Crystal  Functional  Remark  Result
In0.25Al0.75P0.4375Sb0.5625/Zn0.3125Cd0.6875S0.4375Se0.5625 on In0.625Ga0.375As(110)  HSE06+SOC  -  hole barrier from In$_{0.25}$Al$_{0.75}$P$_{0.4375}$Sb$_{0.5625}$ into Zn$_{0.3125}$Cd$_{0.6875}$S$_{0.4375}$Se$_{0.5625}$ 1.211 eV; calculated band gap E$_{g}$ of In$_{0.25}$Al$_{0.75}$P$_{0.4375}$Sb$_{0.5625}$ 1.410 eV; calculated band gap E$_{g}$ of Zn$_{0.3125}$Cd$_{0.6875}$S$_{0.4375}$Se$_{0.5625}$ 1.758 eV
Sb$_{2}$S$_{3}$(100) covered by LiTl(110)  r²SCAN+rVV10  this method failed a lab check: work of separation  work per unit area to separate the interface into two free surfaces 0.60 J m-2
BiAlO$_{3}$(11$\bar{2}$0) covered by Rb$_{3}$AuO(110)  r²SCAN+rVV10  -  shortest distance across the interface 2.08 angstrom
B$_{2}$O$_{3}$/monolayer MoSe$_{2}$ insulator-semiconductor interface  dielectric-dependent PBE0  a learned potential made the glass; this method failed its lab check  calculated band-gap energy of the gate insulator 10.383 eV
rock-salt NbN(100) covered by SiO$_{2}$(001) [I$\bar{4}$2d] (distorted by relaxation)  r²SCAN+rVV10  this method missed its lab check  static dielectric constant κ of the film's parent bulk crystal perpendicular to the interface 4.02; optical dielectric constant of the film's bulk crystal along the film normal 2.21
Si(110)–MoSi$_{2}$ interface, with Al segregation  DFT (r2SCAN)  -  areal energy density of the interface 1.62 J m-2
Si(001)–V$_{2}$H interface  DFT (r2SCAN)  -  areal energy density of the interface 0.58 J m-2
CdSe(000$\bar{1}$)–Nb$_{3}$Sb interface  DFT (r2SCAN)  -  areal energy density of the interface 0.65 J m-2
Ba$_{4}$Ta$_{2}$O$_{9}$(10$\bar{1}$0) on top of ZnTe(110)  r²SCAN+rVV10 with HSE06 band edges  -  hole barrier from Ba$_{4}$Ta$_{2}$O$_{9}$ into ZnTe -1.52 eV; electron barrier from ZnTe into Ba$_{4}$Ta$_{2}$O$_{9}$ 2.05 eV
Mg$_{2}$Sn(111) covered by monoclinic MoTe$_{2}$(001)  r²SCAN+rVV10  this method failed a lab check: work of separation  work per unit area to separate the interface into two free surfaces 0.57 J m-2
AlInP$_{2}$(100) [zincblende (110)] covered by RbAgO(100)  r²SCAN+rVV10  -  work per unit area to separate the interface into two free surfaces 0.98 J m-2; shortest distance across the interface 1.73 angstrom; interfacial dipole -2.69 eV
crystalline MoZr on amorphous HfO2  DFT (r2SCAN)  a learned potential made the glass  workfunction of the detached gate metal 3.902 eV; rigid work of separation 3.642 J m-2
Ga$_{0.8}$Sc$_{0.2}$O$_{1.5}$/4H-SiC insulator-semiconductor interface  r²SCAN with hybrid band edges  a learned potential made the glass; this method failed a lab check: barrier for electrons  electron barrier height -0.609 eV
GaSb(100) on top of InGaSb$_{2}$(001) [zincblende (100)], fit 4  r²SCAN+rVV10  not checked against measurements  hole barrier from GaSb into InGaSb$_{2}$ -0.08 eV; electron barrier from InGaSb$_{2}$ into GaSb 0.36 eV
Si$_{0.5}$Ge$_{0.5}$/Si$_{0.28125}$Ge$_{0.71875}$ heterojunction (substrate: Si$_{0.5}$Ge$_{0.5}$(001))  HSE06+SOC  -  electron barrier from Si$_{0.5}$Ge$_{0.5}$ into Si$_{0.28125}$Ge$_{0.71875}$ 0.133 eV; hole barrier from Si$_{0.5}$Ge$_{0.5}$ into Si$_{0.28125}$Ge$_{0.71875}$ -0.231 eV; calculated band gap E$_{g}$ of Si$_{0.5}$Ge$_{0.5}$ 0.968 eV; calculated band gap E$_{g}$ of Si$_{0.28125}$Ge$_{0.71875}$ 0.870 eV
Au(111) coating on N-terminated Ta$_{2}$N($\bar{1}$2$\bar{1}$1)  r²SCAN+rVV10  -  Young's contact angle 11 deg; interfacial distance 1.73 angstrom
Bi$_{2}$SiO$_{5}$(100) on top of AlAs(110)  r²SCAN+rVV10 with HSE06 band edges  -  hole barrier from Bi$_{2}$SiO$_{5}$ into AlAs -2.31 eV
MoSSe on PtSe2  r²SCAN+rVV10  -  E$_{b}$ 16.11 meV Å⁻²; interlayer distance 3.51 angstrom; interfacial dipole -0.077 eV
Si(111)–C$_{49}$-TiSi$_{2}$ interface, with La segregation  DFT (r2SCAN)  -  areal energy density of the interface 0.99 J m-2
monolayer SnS contacted by Bi(0001)  r²SCAN+rVV10  -  unrelaxed W$_{sep}$ 0.382 J m-2; interlayer distance 3.031 angstrom; work function Φ of the contact 4.036 eV; VL shift on addition of the two-dimensional layer 0.001 eV
ZrO$_{2}$ covered by crystalline HfZrN$_{2}$, with 7 O/nm² at the interface  DFT (r2SCAN)  a learned potential made the glass; this method failed its lab check  eWF 3.935 eV
BaNiO3(10-10) (P63/mmc) with an Ag(111) (Fm-3m) overlayer  r²SCAN+rVV10  -  shortest distance across the interface 2.38 angstrom; interfacial dipole 2.03 eV
Al$_{2}$O$_{3}$ covered by crystalline IrRu  DFT (r2SCAN)  a learned potential made the glass; this method failed its lab check  eWF 4.998 eV
Yb3Ge5 on AlGaN2(10-10)  r²SCAN with HSE06 band edges  this method failed its lab check  Schottky barrier height for electrons 1.45 eV; Schottky barrier height for holes 2.73 eV